First-principles data

Crystal, Symmetry, Theory, Remark, Energy of formation [eV/atom], lab value
monoclinic Y6CoNiTe2, Pm, MACE-MPA-0 (machine-learned potential), -, -0.69, -
orthorhombic Pd4Se, Fdd2, DFT-r2SCAN, -, -0.10, -
calcium metasilicate-walstromite, -, LAK, doubtful: it includes the strain energy of another functional's geometry, -3.30, "formation enthalpy = -378.6 kcal/mol (β (wollastonite), 298 K)"
trigonal Fe2Ni7, P-31m, r2SCAN+rVV10, doubtful: it includes the strain energy of another functional's geometry, -0.04, -